- PdIr3Co12 in #187: r2SCAN (remark: doubtful: it includes the strain energy of another functional's geometry) enthalpy of mixing ΔH_mix from the P-6m2 end members IrCo3 and PdCo3 17.85 meV atom⁻¹